r2SCAN meta-GGA gives an oxygen–oxygen defect pair (O_C–O_C) in 4H-silicon carbide (space group P6₃mc, No. 186) (4H phase, q = 0, C lattice site with 4 C–Si distances of 1.88–1.90 Å) (remark: such values missed their lab check) a C 1s XPS binding energy shift from the pristine host (initial-state approximation, one atom 2.6 Å away from the defect center) of -0.26 eV, a C 1s XPS binding energy shift from the pristine host (initial-state approximation, one atom 2.8 Å away from the defect center) of -0.24 eV, a C 1s XPS binding energy shift from the pristine host (initial-state approximation, one atom 3.3 Å away from the defect center) of 0.05 eV, a C 1s XPS binding energy shift from the pristine host (initial-state approximation, one atom 3.8 Å away from the defect center) of 0.34 eV, a C 1s XPS binding energy shift from the pristine host (initial-state approximation, one atom 3.9 Å away from the defect center) of 0.06 eV and a C 1s XPS binding energy shift from the pristine host (initial-state approximation, one atom 4.0 Å away from the defect center) of 0.32 eV.